We ran transition-state theory on r2SCAN+rVV10 on bis(1-dimethylamino-2-propoxo)copper adsorbed on bare TiN(100) (1.78 nm² cell) (remark: not checked against measurements; the adsorbed molecule has a nearly broken bond) and found that its Arrhenius activation energy of molecular desorption (250 °C) is 4.31 eV, its log10 of the prefactor of molecular desorption in s⁻¹ (250 °C) is 20.0, its log10 of the rate constant of molecular desorption in s⁻¹ (150 °C) is -31.4, its log10 of the rate constant of molecular desorption in s⁻¹ (250 °C) is -21.5, its log10 of the rate constant of molecular desorption in s⁻¹ (350 °C) is -14.9 and its log10 of the rate constant of molecular desorption in s⁻¹ (450 °C) is -10.1.
When AlCl3 adsorbed on a full inhibitor layer of aniline (bound by aniline → C6H6N* + ½ H2; 2.7 per nm²), less one molecule per cell, on bare W(110) surface (surface cell area 1.48 nm²) is calculated with transition-state theory on optB88-vdW//r2SCAN+rVV10 (remark: not checked against measurements; with estimated vibrations), the Arrhenius activation energy of molecular desorption (250 °C) is 3.00 eV, the log10 of the rate constant of molecular desorption in s⁻¹ (150 °C) is -19.0, the log10 of the rate constant of molecular desorption in s⁻¹ (250 °C) is -12.2 and the log10 of the rate constant of molecular desorption in s⁻¹ (350 °C) is -7.6.
When tricarbonyl(trimethylenemethane)ruthenium adsorbed on a full inhibitor layer of aniline (bound by aniline → C6H6N* + H*; 1.7 per nm²), less one molecule per cell, on bare amorphous HfO2 (1.19 nm² cell) is calculated with transition-state theory on r2SCAN+rVV10 (remark: not checked against measurements; one patch of a glass that a learned potential made; the reference layer relaxed to a lower form; with estimated vibrations), the Arrhenius activation energy of molecular desorption (250 °C) is 1.07 eV, the log10 of the prefactor of molecular desorption in s⁻¹ (250 °C) is 17.9, the log10 of the rate constant of molecular desorption in s⁻¹ (150 °C) is 5.1, the log10 of the rate constant of molecular desorption in s⁻¹ (250 °C) is 7.6 and the log10 of the rate constant of molecular desorption in s⁻¹ (350 °C) is 9.2.
We ran transition-state theory on optB88-vdW//r2SCAN+rVV10 on triisobutylaluminium adsorbed on a full inhibitor layer of (dimethylamino)trimethylsilane (bound by SiMe3(NMe2) + H* → SiC3H9* + C2H7N; 0.7 per nm²) on methylated amorphous SiO2 with 2.8 × 10¹⁴ Si-CH3/cm² and 1.4 × 10¹⁴ OH/cm² (SiOCH model) (surface cell area 1.45 nm²) (remark: not checked against measurements; one patch of a glass that a learned potential made; the slab may have a lower form; with estimated vibrations) and found that its Arrhenius activation energy of molecular desorption (250 °C) is 1.10 eV, its log10 of the rate constant of molecular desorption in s⁻¹ (150 °C) is 6.3, its log10 of the rate constant of molecular desorption in s⁻¹ (250 °C) is 8.9 and its log10 of the rate constant of molecular desorption in s⁻¹ (350 °C) is 10.6.
We ran transition-state theory on HSE06-D3(BJ)//r2SCAN+rVV10 on H2 adsorbed on O-Ru(C5H5)*-bearing amorphous Ta2O5 (4.7 OH per nm²) from O-H* + Ru(C5H5)2 → O-Ru(C5H5)* + C5H6 (surface cell area 1.27 nm²) (remark: not checked against measurements; a bond of the adsorbed molecule is much longer than in the gas; one patch of a glass that a learned potential made; the reference surface relaxed to a lower form; the slab has a lower form) and found that its Arrhenius activation energy of molecular desorption (250 °C) is 0.43 eV, its log10 of the rate constant of molecular desorption in s⁻¹ (150 °C) is 10.4, its log10 of the rate constant of molecular desorption in s⁻¹ (250 °C) is 11.3, its log10 of the rate constant of molecular desorption in s⁻¹ (350 °C) is 12.0 and its log10 of the rate constant of molecular desorption in s⁻¹ (450 °C) is 12.5.
When bis(ethylcyclopentadienyl)ruthenium adsorbed on a full inhibitor layer of 1,3-diisopropylimidazol-2-ylidene (bound by IiPr → C9H15N2* + ½ H2; 1.9 per nm²), less one molecule per cell, on bare Ru(0001) surface (surface cell area 1.57 nm²) is calculated with transition-state theory on rev-vdW-DF2//r2SCAN+rVV10 (remark: not checked against measurements; with estimated vibrations), the Arrhenius activation energy of molecular desorption (250 °C) is 0.75 eV, the log10 of the rate constant of molecular desorption in s⁻¹ (150 °C) is 9.5, the log10 of the rate constant of molecular desorption in s⁻¹ (250 °C) is 11.3 and the log10 of the rate constant of molecular desorption in s⁻¹ (350 °C) is 12.4.
When bis(ethylbenzene)molybdenum adsorbed on amorphous InGaZnO4 with 6.9 OH per nm² (1.16 nm² cell) is calculated with transition-state theory on optB88-vdW//r2SCAN+rVV10 (remark: not checked against measurements; an electron probably moves on adsorption; one patch of a glass that a learned potential made; the slab has a lower form), the Arrhenius activation energy of molecular desorption (250 °C) is 1.47 eV, the log10 of the rate constant of molecular desorption in s⁻¹ (150 °C) is 0.6, the log10 of the rate constant of molecular desorption in s⁻¹ (250 °C) is 4.0, the log10 of the rate constant of molecular desorption in s⁻¹ (350 °C) is 6.2 and the log10 of the rate constant of molecular desorption in s⁻¹ (450 °C) is 7.9.
We ran transition-state theory on optB88-vdW//r2SCAN+rVV10 on tricarbonyl(trimethylenemethane)ruthenium adsorbed on a full inhibitor layer of aniline (bound by aniline + OH* → C6H6N* + H2O; 3.6 per nm²), less one molecule per cell, on wurtzite CoO(0001) with 5.7 bridging OH per nm² (a model of cobalt's native oxide) (1.40 nm² cell) (remark: not checked against measurements; this method nearly closes the oxide's gap; with estimated vibrations) and found that its Arrhenius activation energy of molecular desorption (250 °C) is 0.69 eV, its log10 of the rate constant of molecular desorption in s⁻¹ (150 °C) is 9.3, its log10 of the rate constant of molecular desorption in s⁻¹ (250 °C) is 10.9 and its log10 of the rate constant of molecular desorption in s⁻¹ (350 °C) is 12.0.
We ran transition-state theory on rev-vdW-DF2//r2SCAN+rVV10 on bis(acetylacetonato)dioxomolybdenum adsorbed on a full inhibitor layer of (dimethylamino)trimethylsilane (bound by SiMe3(NMe2) + H* → SiC3H9* + C2H7N; 2.7 per nm²), less one molecule per cell, on amorphous Al2O3 with 7.2 OH per nm² (1.11 nm² cell) (remark: not checked against measurements; crowded by its periodic images; one patch of a glass that a learned potential made; the slab has a lower form; with estimated vibrations) and found that its Arrhenius activation energy of molecular desorption (250 °C) is 1.28 eV, its log10 of the rate constant of molecular desorption in s⁻¹ (150 °C) is 5.5, its log10 of the rate constant of molecular desorption in s⁻¹ (250 °C) is 8.5 and its log10 of the rate constant of molecular desorption in s⁻¹ (350 °C) is 10.4.
When tetrakis(ethylmethylamido)hafnium adsorbed on Mo(110) with a (2×1) array of threefold-coordinated O adatoms at a coverage of 0.5 ML (surface cell area 1.12 nm²) is calculated with transition-state theory on r2SCAN+rVV10 (remark: not checked against measurements; crowded by its periodic images), the Arrhenius activation energy of molecular desorption (250 °C) is 2.78 eV, the log10 of the prefactor of molecular desorption in s⁻¹ (250 °C) is 24.1, the log10 of the rate constant of molecular desorption in s⁻¹ (150 °C) is -9.0, the log10 of the rate constant of molecular desorption in s⁻¹ (250 °C) is -2.7, the log10 of the rate constant of molecular desorption in s⁻¹ (350 °C) is 1.6 and the log10 of the rate constant of molecular desorption in s⁻¹ (450 °C) is 4.7.
When (2,4-dimethylpentadienyl)(ethylcyclopentadienyl)ruthenium adsorbed on a full inhibitor layer of acetylacetone (enol) (bound by Hacac → C5H7O2* + ½ H2; 2.7 per nm²), less one molecule per cell, on bare Cu(111) surface (surface cell area 1.48 nm²) is calculated with transition-state theory on r2SCAN+rVV10 (remark: not checked against measurements; with estimated vibrations), the Arrhenius activation energy of molecular desorption (250 °C) is 1.03 eV, the log10 of the prefactor of molecular desorption in s⁻¹ (250 °C) is 18.9, the log10 of the rate constant of molecular desorption in s⁻¹ (150 °C) is 6.5, the log10 of the rate constant of molecular desorption in s⁻¹ (250 °C) is 8.9 and the log10 of the rate constant of molecular desorption in s⁻¹ (350 °C) is 10.5.
When bis(ethylcyclopentadienyl)ruthenium adsorbed on a full inhibitor layer of butanethiol (bound by BuSH + OH* → C4H9S* + H2O; 5.8 per nm²), less one molecule per cell, on hydroxylated (0001) surface of hexagonal La2O3 with 10.0 OH groups per nm² (surface cell area 1.20 nm²) is calculated with transition-state theory on HSE06-D3(BJ)//r2SCAN+rVV10 (remark: not checked against measurements; the slab has a lower form; the surface has many forms, and lower ones may exist; with estimated vibrations), the Arrhenius activation energy of molecular desorption (250 °C) is 0.68 eV, the log10 of the rate constant of molecular desorption in s⁻¹ (150 °C) is 10.1, the log10 of the rate constant of molecular desorption in s⁻¹ (250 °C) is 11.7 and the log10 of the rate constant of molecular desorption in s⁻¹ (350 °C) is 12.7.
We ran transition-state theory on ωB97M-V//r2SCAN+rVV10 on bis(ethylcyclopentadienyl)ruthenium adsorbed on H/Ge(100)-(2×1) at one H per dimer atom (surface cell area 1.28 nm²) (remark: not checked against measurements) and found that its Arrhenius activation energy of molecular desorption (250 °C) is 0.70 eV, its log10 of the rate constant of molecular desorption in s⁻¹ (150 °C) is 8.9, its log10 of the rate constant of molecular desorption in s⁻¹ (250 °C) is 10.5, its log10 of the rate constant of molecular desorption in s⁻¹ (350 °C) is 11.6 and its log10 of the rate constant of molecular desorption in s⁻¹ (450 °C) is 12.3.